{"formula": "α-CdP₂(110)/ferroelectric orthorhombic zirconia(210) stack", "xc": "r²SCAN+rVV10", "work of separation per unit area [J m-2]": 1.02, "shortest nearest-neighbour distance across the interface [angstrom]": 2.17, "interface dipole barrier [eV]": 0.729}
{"formula": "Sr₂Hf₇O₁₆ (strontium hafnium oxide)", "sg": "R-3", "xc": "DD-r²SCANH with spin-orbit coupling", "calculated bandgap energy [eV]": 7.11}
{"formula": "TaZn on amorphous Al2O3", "xc": "r2SCAN", "remark": "a learned potential made the glass; this method failed a lab check: effective work function on HfO₂", "effective work function of the metal on the dielectric [eV]": 3.95}
{"formula": "fcc palladium(100)/orthorhombic platinum silicide (011) stack", "xc": "r²SCAN+rVV10", "work of separation per unit area [J m-2]": 3.85, "shortest nearest-neighbour distance across the interface [angstrom]": 2.23, "contact potential difference [eV]": 0.132}
{"formula": "Pnma SrH2(100) on Pnma TlAgTe(100)", "xc": "r²SCAN+rVV10 with HSE06 band edges", "valence band offset ΔEv (positive if lower in TlAgTe) [eV]": -1.49, "conduction band offset ΔEc (positive if lower in TlAgTe) [eV]": 1.84}
{"formula": "amorphous B0.9La0.1O1.5 on GaN", "xc": "r²SCAN with hybrid band edges", "remark": "a learned potential made the glass; this method failed a lab check: barrier for electrons", "conduction band offset (CBO, barrier for electrons) [eV]": 3.93}
{"formula": "α-Al(111) on top of β-FeSi₂(110)", "xc": "r²SCAN+rVV10 with HSE06 band edges", "remark": "this method failed a lab check: a barrier's change between two metals on one substrate", "n-type SBH [eV]": 0.965, "p-type SBH [eV]": 0.658}
{"formula": "1:2 ordered perovskite barium magnesium niobate (0001)/trigonal MgAl₂C₂(0001) stack", "xc": "r²SCAN+rVV10", "work of separation per unit area [J m-2]": 1.08, "shortest nearest-neighbour distance across the interface [angstrom]": 2.02, "interface dipole barrier [eV]": -2.87}
{"formula": "C2/m Al2O3(100) on F-43m CdS(100)", "xc": "r²SCAN+rVV10", "work of separation per unit area [J m-2]": 0.526, "shortest nearest-neighbour distance across the interface [angstrom]": 2.36, "interface dipole barrier [eV]": -0.165}
{"formula": "Au(001) on Al2O3(01−12) (corundum structure)", "xc": "r²SCAN+rVV10", "film–substrate separation [angstrom]": 2.29}
{"formula": "WTeSe/tin monosulfide heterobilayer", "xc": "r²SCAN+rVV10", "Eb [meV Å⁻²]": 19.4, "interfacial distance [angstrom]": 3.39, "interfacial dipole step ΔV [eV]": 0.0390}
{"formula": "P21/m ZrSe3(001) on R-3m KLaO2(10-14)", "xc": "r²SCAN+rVV10", "work of separation per unit area [J m-2]": 0.339, "shortest nearest-neighbour distance across the interface [angstrom]": 3.34, "interface dipole barrier [eV]": 0.785}